Compound, Space group, Functional, Magnetic moment [μB per atom]
Ti17MnO3, R3m, r2SCAN, 0.00